DFT results

Crystal, Case, Theory, Transverse strain in the plane [%]
HfSe2Te2Zr, "two-dimensional crystal, uniaxial ε = +1% along the shortest lattice translation", DFT-PBE, -0.209